Calculated properties

A sheet of Ga2SeS was studied in SCAN (remark: doubtful: it includes the strain energy of another functional's geometry), where its alloy formation energy referenced to the corresponding GaSe and GaS sheets equals 2.429 meV atom⁻¹.
Within DFT (PBEsol), a two-dimensional (2D) nanosheet of Ga3Se2S (remark: doubtful: it includes the strain energy of another functional's geometry) is found to have an alloy formation energy referenced to the corresponding GaSe and GaS sheets of 1.602 meV atom⁻¹.